Computed values

Formula  Case  Method  Remark  Result
bimolecular surface step between Ir(acac)* and O* on Ir(100) that yields Ir(CH<sub>3</sub>C(O)CHC(CH<sub>2</sub>)O)* + OH*  acac: acetylacetonate  harmonic transition-state theory on optB88-vdW//rev-vdW-DF2  the same calculation in rev-vdW-DF2 missed its lab check on barriers  log10 k<sub>fwd</sub> (s⁻¹ per site, unit coverages) at 200 °C 3.6; log10 k<sub>fwd</sub> (s⁻¹ per site, unit coverages) at 300 °C 5.2; log10 k<sub>fwd</sub> (s⁻¹ per site, unit coverages) at 400 °C 6.3; log10 of the reverse reaction rate per site in s⁻¹ at unit coverages and 300 °C 0.9
decomposition of Si<sub>2</sub>H<sub>6</sub>* to SiH<sub>3</sub>SiH<sub>2</sub>* + H* on Co/Si-terminated CoSi(100) preloaded with 1.9 (Cp)/nm²  1.56 nm² surface supercell  harmonic transition-state theory on optB88-vdW//rev-vdW-DF2  the same calculation in rev-vdW-DF2 missed its lab check on clean surfaces' barriers; it may split as it lands  200 °C forward rate constant, log10(k/s⁻¹) 11.2; 300 °C forward rate constant, log10(k/s⁻¹) 11.5; 400 °C forward rate constant, log10(k/s⁻¹) 11.8
reaction Si<sub>2</sub>H<sub>6</sub>* + Br* → SiH<sub>3</sub>SiH<sub>2</sub>* + HBr* on Mo/Si-terminated tetragonal MoSi<sub>2</sub>(110)  -  harmonic transition-state theory on rev-vdW-DF2  this method missed its lab check on barriers; an adsorbate has partly split  log10 k<sub>fwd</sub> (s⁻¹ per site, unit coverages) at 200 °C 1.9; log10 k<sub>fwd</sub> (s⁻¹ per site, unit coverages) at 300 °C 3.8; log10 k<sub>fwd</sub> (s⁻¹ per site, unit coverages) at 400 °C 5.2; log10 of the reverse reaction rate per site in s⁻¹ at unit coverages and 300 °C 11.5
RuHF4* + H* -> RuF4* + H2* on Ru (0001)  -  harmonic transition-state theory on optB88-vdW//rev-vdW-DF2  the same calculation in rev-vdW-DF2 missed its lab check on barriers; the saddle has no imaginary mode on a rigid slab  log10 k<sub>fwd</sub> (s⁻¹ per site, unit coverages) at 200 °C 3.3; log10 k<sub>fwd</sub> (s⁻¹ per site, unit coverages) at 300 °C 5.2; log10 k<sub>fwd</sub> (s⁻¹ per site, unit coverages) at 400 °C 6.5; log10 of the reverse reaction rate per site in s⁻¹ at unit coverages and 300 °C 6.3
the reaction Rh(hfac)(CO)2* → Rh(CF3C(O)CC(CF3)O)(CO)2* + H* on Rh(100)  hfac: hexafluoroacetylacetonate  harmonic transition-state theory on r2SCAN+rVV10//rev-vdW-DF2  the same calculation in rev-vdW-DF2 missed its lab check on barriers  200 °C forward rate constant, log10(k/s⁻¹) 2.0; 300 °C forward rate constant, log10(k/s⁻¹) 4.0; 400 °C forward rate constant, log10(k/s⁻¹) 5.4; log10 of the reverse reaction rate per site in s⁻¹ at unit coverages and 300 °C 4.3; log10 of the reaction probability per gas-surface collision at 300 °C 0.0
Al(CH<sub>3</sub>)F* dissociation to AlF* + CH<sub>3</sub>* on NiAl(100)-Al  -  harmonic transition-state theory on optB88-vdW//rev-vdW-DF2  the same calculation in rev-vdW-DF2 missed its lab check on barriers  200 °C forward rate constant, log10(k/s⁻¹) 6.7; 300 °C forward rate constant, log10(k/s⁻¹) 7.7; 400 °C forward rate constant, log10(k/s⁻¹) 8.4; log10 of the reverse reaction rate per site in s⁻¹ at unit coverages and 300 °C 4.6
I elimination, SiI<sub>3</sub>N(C(CH<sub>3</sub>)(NCH<sub>3</sub>))(CH<sub>3</sub>)* → SiI<sub>2</sub>N(C(CH<sub>3</sub>)(NCH<sub>3</sub>))(CH<sub>3</sub>)* + I*, on Ni/Si-terminated NiSi(010) (b < a < c axis convention)  -  harmonic transition-state theory on RPBE//rev-vdW-DF2  a lower, chelated state may have been missed; may include a sideways shift of the top layer, which this method favours  200 °C forward rate constant, log10(k/s⁻¹) 7.2; 300 °C forward rate constant, log10(k/s⁻¹) 8.2; 400 °C forward rate constant, log10(k/s⁻¹) 8.9
*CH<sub>3</sub>CHCH<sub>2</sub> → *CH<sub>3</sub>CHCH + *H on the Al/Ru-terminated RuAl(110) facet  -  harmonic transition-state theory on rev-vdW-DF2  this method missed its lab check on barriers  200 °C forward rate constant, log10(k/s⁻¹) 11.6; 300 °C forward rate constant, log10(k/s⁻¹) 11.9; 400 °C forward rate constant, log10(k/s⁻¹) 12.1; log10 of the reverse reaction rate per site in s⁻¹ at unit coverages and 300 °C 9.0; log10 of the reaction probability per gas-surface collision at 300 °C 0.0
reaction MoCpN(CO)* → MoCpN* + CO* on Mo(110) precovered with 10.7 O per nm²  1.12 nm² surface supercell  harmonic transition-state theory on optB88-vdW//rev-vdW-DF2  the same calculation in rev-vdW-DF2 missed its lab check on clean surfaces' barriers; the layer rearranges into a higher form than its reference, and a lower one may exist; the layer has a lower arrangement that the search missed; the barrier may be far too high, as the path may not begin at the reactant's lowest pose  200 °C forward rate constant, log10(k/s⁻¹) -1.3; 300 °C forward rate constant, log10(k/s⁻¹) 1.2; 400 °C forward rate constant, log10(k/s⁻¹) 3.0
reaction SiCl4* → SiCl3* + Cl* on Si-terminated C54-TiSi2(111) precovered with 3.3 (Cp) per nm²  1.82 nm² surface supercell  harmonic transition-state theory on rev-vdW-DF2  this method missed its lab check on clean surfaces' barriers; may be too fast, as any rise to the separated fragments isn't counted  200 °C forward rate constant, log10(k/s⁻¹) 2.4; 300 °C forward rate constant, log10(k/s⁻¹) 4.3; 400 °C forward rate constant, log10(k/s⁻¹) 5.7; log10 of the probability of reaction per impinging gas molecule at 300 °C, provided the layer does not block it -8.2
reaction SiH3CH3* → SiH2CH3* + H* on Si-terminated PtSi(011) (axes b < a < c) precovered with 3.8 CH2CHCH2 per nm²  1.58 nm² surface supercell  harmonic transition-state theory on rev-vdW-DF2  this method missed its lab check on clean surfaces' barriers  200 °C forward rate constant, log10(k/s⁻¹) 1.9; 300 °C forward rate constant, log10(k/s⁻¹) 3.5; 400 °C forward rate constant, log10(k/s⁻¹) 4.7; log10 of the reverse reaction rate per site in s⁻¹ at unit coverages and 300 °C 1.6; log10 of the probability of reaction per impinging gas molecule at 300 °C, provided the layer does not block it -8.7
WOCl<sub>4</sub>* + Si* → WOCl<sub>3</sub>* + SiCl* on Si-terminated tetragonal WSi<sub>2</sub>(112) with a Si precoverage of 14.5 per nm²  1.24 nm² surface supercell  harmonic transition-state theory on optB88-vdW//rev-vdW-DF2  the same calculation in rev-vdW-DF2 missed its lab check on clean surfaces' barriers; the surface itself rearranges; the layer rearranges into a lower form than its reference; the search may have missed a lower arrangement of the layer; only an estimate, as no saddle converged  log10 k<sub>fwd</sub> (s⁻¹ per site, unit coverages) at 200 °C 7.6; log10 k<sub>fwd</sub> (s⁻¹ per site, unit coverages) at 300 °C 8.7; log10 k<sub>fwd</sub> (s⁻¹ per site, unit coverages) at 400 °C 9.4; log10 of the reverse reaction rate per site in s⁻¹ at unit coverages and 300 °C -1.5
Mo(NH)I* → MoI* + NH* on the Mo/N-terminated β-Mo<sub>2</sub>N(001) surface  -  harmonic transition-state theory on rev-vdW-DF2  this method missed its lab check on barriers; the program warned about an electronic state; a lower path, on which other bonds change too, may exist  200 °C forward rate constant, log10(k/s⁻¹) -0.8; 300 °C forward rate constant, log10(k/s⁻¹) 1.5; 400 °C forward rate constant, log10(k/s⁻¹) 3.1
reaction TaH(NH3)Cp2* → TaH(NH2)Cp2* + H* on N-terminated ε-TaN(10-11)  -  harmonic transition-state theory on RPBE//rev-vdW-DF2  an adsorbate's ring lies on the surface, and has nearly left its metal  200 °C forward rate constant, log10(k/s⁻¹) 8.8; 300 °C forward rate constant, log10(k/s⁻¹) 9.5; 400 °C forward rate constant, log10(k/s⁻¹) 10.0; log10 of the reverse reaction rate per site in s⁻¹ at unit coverages and 300 °C -0.8
Al–ligand bond cleavage on Al-terminated Ni<sub>2</sub>Al<sub>3</sub>(10-11) (Al(CH<sub>3</sub>CH(CH<sub>2</sub>)CH<sub>3</sub>)Cl* → AlCl* + CH<sub>3</sub>CH(CH<sub>2</sub>)CH<sub>3</sub>*)  -  harmonic transition-state theory on RPBE//rev-vdW-DF2  the barrier may be too low, as DFT didn't follow the whole path  200 °C forward rate constant, log10(k/s⁻¹) 7.1; 300 °C forward rate constant, log10(k/s⁻¹) 8.0; 400 °C forward rate constant, log10(k/s⁻¹) 8.7; log10 of the reverse reaction rate per site in s⁻¹ at unit coverages and 300 °C 2.7
surface reaction SiHCl<sub>3</sub>* → SiHCl<sub>2</sub>* + Cl* on silicon-terminated CoSi<sub>2</sub>(111) precovered with 0.7 iPr-dad/nm²  1.49 nm² cell, iPr-dad: 1,4-diisopropyl-1,4-diazabutadiene  harmonic transition-state theory on r2SCAN+rVV10//rev-vdW-DF2  the same calculation in rev-vdW-DF2 missed its lab check on clean surfaces' barriers  200 °C forward rate constant, log10(k/s⁻¹) 3.8; 300 °C forward rate constant, log10(k/s⁻¹) 5.2; 400 °C forward rate constant, log10(k/s⁻¹) 6.2; log10 of the reverse reaction rate per site in s⁻¹ at unit coverages and 300 °C -4.2; log10 of the probability of reaction per impinging gas molecule at 300 °C, provided the layer does not block it -6.6
the reaction CCNH* → CCN* + H* on Pt(111)  -  harmonic transition-state theory on optB88-vdW//rev-vdW-DF2  the same calculation in rev-vdW-DF2 missed its lab check on barriers  200 °C forward rate constant, log10(k/s⁻¹) 3.8; 300 °C forward rate constant, log10(k/s⁻¹) 5.4; 400 °C forward rate constant, log10(k/s⁻¹) 6.6; log10 of the reverse reaction rate per site in s⁻¹ at unit coverages and 300 °C 3.3
CH<sub>2</sub>CH* → C<sub>2</sub>H<sub>2</sub>* + H* step on the (101) face of Al/Cu-terminated θ-CuAl<sub>2</sub>  -  harmonic transition-state theory on optB88-vdW//rev-vdW-DF2  the same calculation in rev-vdW-DF2 missed its lab check on barriers  200 °C forward rate constant, log10(k/s⁻¹) 1.5; 300 °C forward rate constant, log10(k/s⁻¹) 3.5; 400 °C forward rate constant, log10(k/s⁻¹) 4.9; log10 of the reverse reaction rate per site in s⁻¹ at unit coverages and 300 °C 4.3
AlCl3* → AlCl2* + Cl* over the clean Al-terminated D023-ZrAl3(110) surface  -  harmonic transition-state theory on RPBE//rev-vdW-DF2  -  200 °C forward rate constant, log10(k/s⁻¹) 11.2; 300 °C forward rate constant, log10(k/s⁻¹) 11.5; 400 °C forward rate constant, log10(k/s⁻¹) 11.7; log10 of the reverse reaction rate per site in s⁻¹ at unit coverages and 300 °C 10.3; log10 of the reaction probability per gas-surface collision at 300 °C 0.0
the reaction SiOC(CH3)(CHC(CH3)(O))* → acac* + Si* on Sc/Si-terminated ScSi(010) (axes c < a < b)  acac: acetylacetonate  harmonic transition-state theory on rev-vdW-DF2  this method missed its lab check on barriers  200 °C forward rate constant, log10(k/s⁻¹) 11.1; 300 °C forward rate constant, log10(k/s⁻¹) 11.5; 400 °C forward rate constant, log10(k/s⁻¹) 11.7; log10 of the reverse reaction rate per site in s⁻¹ at unit coverages and 300 °C 3.5
the reaction AlH3(N(CH3)3)* → AlH2(N(CH3)3)* + H* on Al/Sc-terminated Al3Sc(111) precovered with 3.0 (Cp) per nm²  2.03 nm² cell  harmonic transition-state theory on r2SCAN+rVV10//rev-vdW-DF2  the same calculation in rev-vdW-DF2 missed its lab check on clean surfaces' barriers; the surface itself rearranges; may include a further rebuilding of the surface; no saddle, as the path falls straight to the products; may be too fast, as any rise to the separated fragments isn't counted  200 °C forward rate constant, log10(k/s⁻¹) 12.1; 300 °C forward rate constant, log10(k/s⁻¹) 12.1; 400 °C forward rate constant, log10(k/s⁻¹) 12.1; log10 of the probability of reaction per impinging gas molecule at 300 °C, provided the layer does not block it 0.0
reaction cyclo[CH(Si)CHCHCHCH]* → (Cp)* + Si* on Si-terminated Mo5Si3(110)  -  harmonic transition-state theory on rev-vdW-DF2  this method missed its lab check on barriers  200 °C forward rate constant, log10(k/s⁻¹) 4.0; 300 °C forward rate constant, log10(k/s⁻¹) 5.6; 400 °C forward rate constant, log10(k/s⁻¹) 6.8; log10 of the reverse reaction rate per site in s⁻¹ at unit coverages and 300 °C 9.2
reaction Si3H8* → SiH3SiH2* + SiH3* on Ru/Si-terminated CsCl-type RuSi(110) precovered with 2.1 tmm per nm²  0.97 nm² cell, tmm: trimethylenemethane  harmonic transition-state theory on optB88-vdW//rev-vdW-DF2  the same calculation in rev-vdW-DF2 missed its lab check on clean surfaces' barriers; an adsorbate has partly split; it may split as it lands; the barrier may be far too high, as the path may not begin at the reactant's lowest pose; the layer rearranges into a higher form than its reference, and a lower one may exist  200 °C forward rate constant, log10(k/s⁻¹) -4.7; 300 °C forward rate constant, log10(k/s⁻¹) -1.4; 400 °C forward rate constant, log10(k/s⁻¹) 0.9
the reaction AlH3Cl* → AlH2Cl* + H* on Al/Cu-terminated η2-CuAl(001) (axes b < c < a)  -  harmonic transition-state theory on rev-vdW-DF2  this method missed its lab check on barriers  200 °C forward rate constant, log10(k/s⁻¹) 8.0; 300 °C forward rate constant, log10(k/s⁻¹) 8.9; 400 °C forward rate constant, log10(k/s⁻¹) 9.5; log10 of the reverse reaction rate per site in s⁻¹ at unit coverages and 300 °C 10.3